Computed values

r²SCAN molecular dynamics gives the recoil ejection of Cu from the surface of copper (111) (clean starting surface, added hydrogen coverage 1.5 nm⁻²) (kick along the outward normal to the Cu atom, which has 9 Cu-Cu and 1 Cu-H bonds to the surface and lies 0.96 Å below the highest atom, 0.66 nm² cell at 0 K, one trajectory after a recoil of 4.851 eV) a polar emission angle of CuH on clearing the surface of 23 degrees, an E_trans,∥(CuH) on clearing the surface of 0.05 eV, a kinetic part of the CuH rovibrational energy at escape of 0.02 eV, a slab kinetic energy at the moment of CuH escape of 0.11 eV and a greatest atomic displacement in the substrate at the instant the recoiling CuH escapes of 0.19 angstrom.

r²SCAN molecular dynamics gives the recoil ejection of HfCl from the surface of hydroxylated monoclinic HfO2(001), with 7.6 bridging OH per nm², then modified (OH replaced by Cl: 5.7 per nm²) (kick along the outward normal to the group HfCl as a whole with ligands that it shared with its neighbours, which has 4 Hf-O, 1 Hf-Cl and 1 Cl-Hf bonds to the surface and whose Hf lies 2.52 Å below the highest atom, 1.06 nm² cell at 0 K, one trajectory after a recoil of 13.77 eV) (remark: may be off, as the trajectory didn't conserve energy well) a polar emission angle of HfCl₂O on clearing the surface of 20 degrees, an E_trans,∥(HfCl₂O) on clearing the surface of 0.03 eV, a kinetic part of the HfCl₂O rovibrational energy at escape of 0.37 eV, a slab kinetic energy at the moment of HfCl₂O escape of 3.01 eV and a greatest atomic displacement in the substrate at the instant the recoiling HfCl₂O escapes of 4.14 angstrom.